PBEsol+DMFT predicts that a (001) thin film of CoPt (thickness ≈ 7 Å, Pd substituted for the outermost Pt) has a largest lasting moment of a d shell in the paramagnet of 1.519 μB, a largest instantaneous moment of a d shell of 1.857 μB and a mass enhancement of the quasiparticles of 4.082.

PBEsol+DMFT predicts that NiPS [Pca21] has a largest lasting moment of a d shell in the paramagnet of 0.148 μB and a largest instantaneous moment of a d shell of 1.067 μB.

PBEsol+DMFT predicts that a (100) slab of Rb2NiBr5 [I4mm] (11.1 Å thick film) has a largest lasting moment of a d shell in the paramagnet of 1.148 μB and a largest instantaneous moment of a d shell of 1.467 μB.

PBEsol+DMFT gives Ca2CoCuN2 [Pmmm] a largest lasting moment of a d shell in the paramagnet of 1.648 μB and a largest instantaneous moment of a d shell of 1.914 μB.

PBEsol+DMFT predicts that V6ZnHgN [I4/mmm] has a largest lasting moment of a d shell in the paramagnet of 0.499 μB, a largest instantaneous moment of a d shell of 1.996 μB and a mass enhancement of the quasiparticles of 1.520.

PBEsol+DMFT predicts that VCo5 [Cmmm] has a largest lasting moment of a d shell in the paramagnet of 0.424 μB, a largest instantaneous moment of a d shell of 1.854 μB and a mass enhancement of the quasiparticles of 1.684.

PBEsol+DMFT gives CaFe6Ge6 [P6/mmm] a largest lasting moment of a d shell in the paramagnet of 1.078 μB and a largest instantaneous moment of a d shell of 1.961 μB.

PBEsol+DMFT gives neutral Fe on the P site in W2Fe3P [P6_3/mmc] (periodic cell with 36 atoms) a largest lasting moment of a d shell in the paramagnet of 0.799 μB and a largest instantaneous moment of a d shell of 1.948 μB.

PBEsol+DMFT predicts that TbTiSi [P4/nmm] has a largest lasting moment of a d shell in the paramagnet of 0.298 μB, a largest instantaneous moment of a d shell of 1.649 μB and a mass enhancement of the quasiparticles of 1.179.

PBEsol+DMFT predicts that MnTe4 [P4/mcc] (remark: not the ground state) has a largest lasting moment of a d shell in the paramagnet of 3.183 μB and a largest instantaneous moment of a d shell of 3.433 μB.

PBEsol+DMFT predicts that a (11-20) slab of HfNb2VN4 [P3m1] (5.9 Å thick film) has a largest lasting moment of a d shell in the paramagnet of 1.634 μB and a largest instantaneous moment of a d shell of 2.337 μB.

PBEsol+DMFT gives Cr6N2AsP [I-42m] a largest lasting moment of a d shell in the paramagnet of 0.644 μB, a largest instantaneous moment of a d shell of 2.140 μB and a mass enhancement of the quasiparticles of 1.663.

PBEsol+DMFT predicts that ordered Ta1.5Nb2.5N3 [Amm2] has a largest lasting moment of a d shell in the paramagnet of 0.073 μB, a largest instantaneous moment of a d shell of 1.638 μB and a mass enhancement of the quasiparticles of 1.061.

PBEsol+DMFT predicts that V substituting for Zr in a sheet of ZrS2 (25% V) has a largest lasting moment of a d shell in the paramagnet of 1.060 μB and a largest instantaneous moment of a d shell of 1.868 μB.

PBEsol+DMFT predicts that a neutral missing Mn atom (site 1 of 2) in YMn2Si [R3m] (periodic cell with 32 atoms) has a largest lasting moment of a d shell in the paramagnet of 0.723 μB and a largest instantaneous moment of a d shell of 2.126 μB.

PBEsol+DMFT predicts that Si substituting for Ge (site 4 of 4) in ZrMn6GaGe5 [P-6m2] (1 in 15) has a largest lasting moment of a d shell in the paramagnet of 1.963 μB and a largest instantaneous moment of a d shell of 2.641 μB.